{"formula": "hexagonal NaCuGa2O4", "sg": "P-6m2", "xc": "r2SCAN meta-GGA", "remark": "doubtful", "density of states within about 0.2 eV of the Fermi level [states/eV per atom]": 0.088}
{"formula": "monoclinic TiMoSi2", "sg": "P21/m", "xc": "MACE-MPA-0 (machine-learned potential)", "remark": "doubtful: it relaxed to a cell whose proportions differ from the given one's by over 8%", "lowest optical phonon at the zone centre (negative if imaginary) [cm⁻¹]": 119.1}
{"formula": "rutile GeO2", "sg": "P42/mnm", "case": "+2% uniaxial strain along [100], other dimensions held", "xc": "DFT-LDA", "energy relative to the unstrained cell [meV/atom]": 3.334, "uniaxial stress, positive in tension [GPa]": 5.838}
{"formula": "tetragonal CrB", "sg": "I41/amd", "case": "-1% uniaxial strain along [100]", "xc": "GGA-PBE", "density of states within about 0.2 eV of the Fermi level [states/eV per atom]": 0.508}